Simulation summary

## Pd5Ag2As (I4/mmm), -2.25% biaxial strain in the (110) plane
MACE-MPA-0 (machine-learned potential) results
remark: doubtful: it relaxed to a cell whose proportions differ from the given one's by over 8%
average volume per atom: 15.9 Å³ per atom